Simulation summary

crystal, symmetry, method, plasma frequency [eV], rms Fermi velocity [×10⁵ m/s], resistivity times mean free path [×10⁻¹⁶ Ω m²], lowest plasma frequency [eV], highest plasma frequency [eV], resistivity times mean free path along best axis [×10⁻¹⁶ Ω m²]
orthorhombic Ru2GeAs, Pmc21, DFT (r2SCAN), 2.62, 3.31, 24.5, 1.90, 3.51, 14.1
CeUSbN2, I4mm, DFT (r2SCAN), 0.40, 2.00, 752, 0.09, 0.48, 523
monoclinic Ni3PtGe4, Pm, DFT (r2SCAN), 4.60, 6.03, 15.1, 4.00, 5.04, 13.5
TmSnGe, Cmcm, DFT (r2SCAN), 5.53, 8.37, 14.5, 3.82, 6.82, 10.1
hexagonal Ti3Rh2Pd3, P-62m, DFT (r2SCAN), 3.14, 2.52, 15.1, 2.27, 4.39, 9.64
monoclinic Ag3Ga4, C2/m, DFT (r2SCAN), 6.03, 9.23, 13.3, 5.65, 6.42, 12.2
tetragonal Sr2MgIn4Al3, P-4m2, DFT (r2SCAN), 3.92, 8.58, 29.0, 1.96, 4.59, 21.7
tetragonal MgVPd6, P4/mmm, DFT (r2SCAN), 3.35, 3.16, 15.4, 2.40, 3.74, 13.2